DFT results

We ran RPBE-D3//r²SCAN+rVV10 on butanal adsorbed on α-cristobalite SiO2(101) with 4.9 single silanols per nm² (0.61 intact molecules per nm²) (remark: the same calculation in r2SCAN+rVV10 missed its lab check; at best metastable, as a reacted form is lower in r2SCAN+rVV10) and found that its adsorption energy (negative if bound) is -0.75 eV.